Calculated properties

Crystal & Symmetry & Theory & Electrons per atom (filled shells, N 2p) & Band centre from the valence band top (filled shells, N 2p) [eV] & Electrons per atom (filled shells, H 1s) & Band centre from the valence band top (filled shells, H 1s) [eV] & Electrons per atom (filled shells, Zn 3d) & Band centre from the valence band top (filled shells, Zn 3d) [eV] \\
\hline
C34H24N6O10Zn2 & P-1 & r2SCAN+rVV10 & 3.6 & -3.95 & 0.6 & -6.09 & 10 & -4.09 \\